1. an adlayer of acac on Co/Si-terminated CoSi2(110), 1.21 nm² cell, acac: acetylacetonate: r2SCAN+rVV10//rev-vdW-DF2 (remark: not checked against measurements; the surface itself rearranges; at best metastable in rev-vdW-DF2; a forced packing, past saturation) Ē_f per adsorbate (θ = 5.8 nm⁻², zero of energy: CH₄(g), H₂O(g), H₂(g)) 6.03 eV
2. bond scission of adsorbed NHN that gives NH* and N* on rhodium (211): rev-vdW-DF2 (remark: not checked against measurements) reaction energy relative to isolated adsorbed species, without coadsorbate interactions -0.92 eV